Computed values

Crystal	Theory	Remark	Result
single Mo atom adsorbed on a pseudomorphic Zn bilayer on Cu(111)	transition-state theory on RPBE with r2SCAN+rVV10's prefactor	not checked against measurements; the adatom is metastable, as it's lower once it enters or rearranges the surface; functionals disagree on its spin; the added element's arrangement is assumed	rate constant k_hop(25 °C) per path, easiest direction 18000 s⁻¹; rate constant k_hop(100 °C) per path, easiest direction 990000 s⁻¹; rate constant k_hop(250 °C) per path, easiest direction 9.9e+07 s⁻¹; rate constant k_hop(400 °C) per path, easiest direction 1.3e+09 s⁻¹
single Co adatom on 1 ML pseudomorphic Au/Ru(0001)	transition-state theory on PBEsol with r2SCAN+rVV10's prefactor	not checked against measurements; the added element's arrangement is assumed	rate constant k_hop(25 °C) per path, easiest direction 4.7e+10 s⁻¹; rate constant k_hop(100 °C) per path, easiest direction 1e+11 s⁻¹